Calculated properties

Formula  System  Theory  Remark  Adsorption energy of the intact molecule, negative when bound [eV]
amorphous HfO2 film surface with an areal OH density of 6.7/nm²  Hf(NO3)4 adsorbed on a full inhibitor layer of (dimethylamino)trimethylsilane (bound by SiMe3(NMe2) + H* → SiC3H9* + C2H7N; 2.5 per nm²), 1.19 nm² surface unit cell  optB88-vdW//r²SCAN+rVV10  not checked against measurements; it binds more strongly between the inhibitors; one patch of a glass that a learned potential made  -0.86
Ru(0001) (clean surface)  tris(acetylacetonato)ruthenium adsorbed, 1.57 nm² surface unit cell  rev-vdW-DF2//r²SCAN+rVV10  this method missed its lab check on desorption; crowded by its periodic images; the adsorbed molecule has a nearly broken bond  -4.02
W(110) (clean surface)  tetrakis(dimethylamido)hafnium adsorbed on a full inhibitor layer of butyltrihydroxysilane (bound by Si(nBu)(OH)3 → SiC4H11O3* + ½ H2; 5.4 per nm²), 1.48 nm² surface unit cell  rev-vdW-DF2//r²SCAN+rVV10  not checked against measurements  -0.49
amorphous Al2O3 with 7.2 OH per nm², carrying the product of O-H* + RuCpEt(CO)2 → O-RuEt(CO)2* + CpH  H2 adsorbed, 1.11 nm² surface unit cell  rev-vdW-DF2//r²SCAN+rVV10  not checked against measurements; one patch of a glass that a learned potential made; the precursor's own reaction is doubtful; the slab has a lower form  -0.06
amorphous SiO2 with 4.1 OH per nm²  dicarbonyl(methylcyclopentadienyl)(nitrosyl)molybdenum adsorbed on a full inhibitor layer of (dimethylamino)trimethylsilane (bound by SiMe3(NMe2) + H* → SiC3H9* + C2H7N; 2.8 per nm²), less one molecule per cell,, 1.45 nm² cell  r²SCAN+rVV10  not checked against measurements; one patch of a glass that a learned potential made; the slab has a lower form  -0.72
Pt(111) (clean surface)  H2O adsorbed on a full inhibitor layer of butylphosphonic acid (bound by BuPO3H2 → PC4H10O3* + ½ H2; 4.8 per nm²), 1.67 nm² surface unit cell  r²SCAN+rVV10  this method missed its lab check on layers' densities and losses  -0.40
Cu(111) (clean surface)  HfCl4 adsorbed on a full inhibitor layer of butylsilane (bound by SiH3(nBu) → SiC4H11* + ½ H2; 6.1 per nm²), less one molecule per cell,, 1.48 nm² surface unit cell  optB88-vdW//r²SCAN+rVV10  not checked against measurements  -0.65
hydroxylated monoclinic ZrO2(-111), with 4.5 bridging OH per nm², carrying the product of O-H* + Ru(PhEt)(Et-chd) → O-Ru(PhEt)(Et-chd·H)*  H2 adsorbed, 1.33 nm² surface unit cell  r²SCAN+rVV10  not checked against measurements  -0.25
clean TiN(100)  RuO4 adsorbed on a full inhibitor layer of diethyl sulfide (bound by Et2S → C2H5S* + C2H5*; 2.2 per nm²), 1.78 nm² surface unit cell  optB88-vdW//r²SCAN+rVV10  not checked against measurements; its electronic state is in doubt  -4.93
hydroxylated wurtzite ZnO(0001) (5.6 bridging OH/nm²)  MoO2Cl2 adsorbed on a full inhibitor layer of butanethiol (bound by BuSH + OH* → C4H9S* + H2O; 5.5 per nm²), less one molecule per cell,, 1.44 nm² surface unit cell  rev-vdW-DF2//r²SCAN+rVV10  not checked against measurements; it binds more strongly between the inhibitors; the polar slab has an unscreened field  -0.31
Mo(110) (clean surface)  MoO2Cl2 adsorbed on a full inhibitor layer of benzoic acid (bound by PhCOOH → C7H5O2* + ½ H2; 2.0 per nm²), 1.54 nm² surface unit cell  rev-vdW-DF2//r²SCAN+rVV10  not checked against measurements  -1.96
bare c-TaN(100) (distorted)  (dimethylamino)trimethylsilane adsorbed, 1.54 nm² surface unit cell  RPBE//r²SCAN+rVV10  not checked against measurements; a structure isn't fully relaxed; its electronic state is in doubt; the ideal slab's distortion is peculiar to this cell  0.75
amorphous Ta2O5 with 4.7 OH per nm², carrying the product of O-H* + Ru(acac)3 → O-Ru(acac)2* + Hacac  H2 adsorbed, 1.27 nm² surface unit cell  optB88-vdW//r²SCAN+rVV10  not checked against measurements; a structure isn't fully relaxed; one patch of a glass that a learned potential made; the slab has a lower form  -0.63
Si0.5Ge0.5(100) carrying OH on the Si and H on the Ge of each dimer, alternately on either side of the row  MoCl5 adsorbed, 1.22 nm² surface unit cell  HSE06-D3(BJ)//r²SCAN+rVV10  not checked against measurements; its electronic state is in doubt; one random arrangement of the alloy  -1.77
β-Si3N4(0001) with 6.0 OH and 6.0 NH per nm², carrying the product of O-H* + Ru(EtCp)(NC4H4) → O-Ru(EtCp)* + pyrrole  H2 adsorbed, 1.50 nm² surface unit cell  rev-vdW-DF2//r²SCAN+rVV10  not checked against measurements; the slab has a lower form  -0.53